DFT results

| compound | symmetry | system | theory | result |
|---|---|---|---|---|
| Pb4S3O | - | two-dimensional structure | DFT (PBEsol) | mean nearest-neighbor separation 2.569 Å; thickness t measured between outermost atomic centres 2.437 Å; a 6.716 Å; avg. distance from O to its 4 NNs 2.463 Å; avg. distance from S to its 4 NNs 2.746 Å |
| B1 HfN(001) surface | - | thickness t = 4.5 Å | DFT (PBEsol) | mean nearest-neighbor separation 2.204 Å; film thickness (nucleus to nucleus) 2.316 Å; closest atom–atom distance 2.204 Å |
| TaGa3 | I4/mmm | (100) surface, 3.8 Å film | DFT (PBE) | mean nearest-neighbor separation 2.623 Å; film thickness (nucleus to nucleus) 2.924 Å; closest atom–atom distance 2.606 Å |
| orthorhombic magnesium tin oxide (MgSn3O4) | Pmm2 | two-dimensional structure, 2-layer stack | r2SCAN+D3(BJ) | mean nearest-neighbor separation 2.087 Å; thickness t measured between outermost atomic centres 7.166 Å; average layer-to-layer distance 4.878 Å |
| NiAs-type BiNi(10-10) surface | P63/mmc | thickness t = 10.7 Å | DFT (PBEsol) | mean nearest-neighbor separation 2.596 Å; film thickness (nucleus to nucleus) 9.212 Å; closest atom–atom distance 2.518 Å |
| In4GaAs5 | Imm2 | (100) surface, 4.3 Å film | DFT (PBE) | mean nearest-neighbor separation 2.553 Å; film thickness (nucleus to nucleus) 2.846 Å; closest atom–atom distance 2.430 Å |
| tetragonal magnesium mercury telluride (MgHg4Te5) | I-4m2 | (100) facet, thickness t = 9.2 Å | DFT (PBEsol) | mean nearest-neighbor separation 2.764 Å; film thickness (nucleus to nucleus) 7.493 Å; closest atom–atom distance 2.748 Å |
| hexagonal Ga2TeSe | P63mc | two-dimensional structure, 2-layer stack | r2SCAN+D3(BJ) | mean nearest-neighbor separation 2.497 Å; thickness t measured between outermost atomic centres 13.08 Å; average layer-to-layer distance 8.240 Å |
| trigonal Zn2SeTe(11-20) surface | P3m1 | thickness t = 4.2 Å | DFT (PBE) | mean nearest-neighbor separation 2.453 Å; film thickness (nucleus to nucleus) 2.775 Å; closest atom–atom distance 2.402 Å |
| sudburyite (PdSb) | - | (10-10) facet, thickness t = 14.3 Å | DFT (PBE) | mean nearest-neighbor separation 2.735 Å; film thickness (nucleus to nucleus) 12.76 Å; closest atom–atom distance 2.710 Å |
| cubic Cs2TeCl6(111) surface | Fm-3m | thickness t = 5.8 Å | DFT (LDA) | mean nearest-neighbor separation 2.742 Å; film thickness (nucleus to nucleus) 2.888 Å; closest atom–atom distance 2.542 Å |
| fcc In(001) surface | - | thickness t = 11.7 Å | DFT (PBEsol) | mean nearest-neighbor separation 3.294 Å; film thickness (nucleus to nucleus) 9.336 Å; closest atom–atom distance 3.294 Å |